Ba2NF (space group Fd-3m) by DFT-r2SCAN -> Ba 5p orbital occupancy per atom 5.9, barium 5p band centre (filled states only, valence band top at zero) -12.58 eV, N 2p orbital occupancy per atom 4.8, nitrogen 2p band centre (filled states only, valence band top at zero) -0.44 eV, F 2p orbital occupancy per atom 5.7, fluorine 2p band centre (filled states only, valence band top at zero) -5.72 eV